cesium manganese nickel iodide (Cs2MnNiI6) (P-3m1, trigonal) was studied in DFT-PBE, where its volume equals 40.9 Å^3/atom. Within DFT-PBEsol, TaIrAl2 (I-4m2) (on the lattice of TaNiAl2) is found to have a theoretical energy gap of 0.00 eV. Within optB88-vdW, a 2D sheet of ZrSSe (-1.5% in-plane biaxial strain) (remark: doubtful) is found to have an E_vac − E_VBM of 5.97 eV. Within MACE-MPA-0 (machine-learned potential), intermetallic PtCuAl2 (P2/m, monoclinic) ((001)-plane biaxial strain: -1.5%) is found to have an energy relative to the unstrained structure of 5.660 meV per atom and an avg. in-plane stress (+ = tension) of -4.394 GPa.